Formula	System	Method	Remark	Result
gaseous Mn(MeCp)2	-	PBE0-D3(BJ)	a ground state's spin is unsure	shortest Mn-C bond length (center to ligand) 2.069 Å; d_max(Mn-C), center to ligand 2.167 Å; IAO partial charge of the central Mn atom 0.84 e; net atomic charge of the central manganese atom by Bader partitioning 0.93 e
gaseous Mn(CO)3⁺	quintet, cation of: tricarbonylmanganese	ωB97X-D3(BJ)	-	shortest centre–ligand Mn–C bond distance 2.083 Å; center-to-ligand d_max(Mn–C) 2.089 Å; smallest C–Mn–C bond angle 102 deg; ∠(C–Mn–C)_max 156 deg